First-principles data

Task: estimate the r2SCAN meta-GGA result for TaRu₂ (P6₄22, hexagonal).
Answer: density of states within about 0.2 eV of the Fermi level 1.161 states/eV per atom

Task: estimate the BEEF-vdW result for LaIrGa₂ (Cmcm, orthorhombic).
Answer: density of states within about 0.2 eV of the Fermi level 0.721 states/eV per atom

Task: estimate the GGA-PBEsol result for Hf₆SnBi₂ (P6̄2m, hexagonal) (-1.5% uniaxial strain parallel to [0001]).
Answer: density of states within about 0.2 eV of the Fermi level 0.515 states/eV per atom, energy relative to the unstrained cell 1.757 meV/atom and uniaxial stress, positive in tension -1.498 GPa

Task: estimate the DFT-LDA result for CdO (Fm3̄m, cubic) ((001) in-plane biaxial strain of +1.6%).
Answer: density of states within about 0.2 eV of the Fermi level 0.204 states/eV per atom, mean Fermi velocity 2.288 10⁵ m/s, energy relative to the unstrained cell 4.968 meV/atom and mean in-plane stress, positive in tension 3.780 GPa